With r²SCAN, we obtain for cubic RhRu₃Si₄ in Im3̄m a net magnetic moment of 0.0 μB per atom.
With r²SCAN+rVV10, we obtain for Rh2Ge3Te2Se in P-1 a net magnetic moment of 0.0 μB per atom.
With r²SCAN+rVV10, we obtain for monoclinic Ga₄Cu₃Se₈ in Pm a net magnetic moment of 0.0 μB per atom.
Calculations on cubic Zn₃Zr in Fm3̄m with r²SCAN yield a net magnetic moment of 0.0 μB per atom.
With r²SCAN, we obtain for orthorhombic Zr₄BN in Imma a net magnetic moment of 0.0 μB per atom.
With r²SCANh, we obtain for orthorhombic Sn₂Cu₂Ir₃Zr₃Sc₂Sb₃ in Imm2 a net magnetic moment of 0.0 μB per atom.
With r²SCAN, we obtain for FeSi-type RuGe a net magnetic moment of 0.0 μB per atom.
With r²SCAN, we obtain for orthorhombic VTa₂Li₃O₆ in Cmcm a net magnetic moment of 0.0 μB per atom.